Calculated properties

[SOGGA] Li₄TeSeO₈ in P222₁, #17: effective mass of electrons = 0.73 m0